Computed values

Formula  Symmetry  Theory  Result
Mo3N4Ta3  Cm  r2SCAN  G 188 GPa; elastic modulus (E) 474 GPa
NW9  Amm2  r2SCAN  E_form -0.03 eV per atom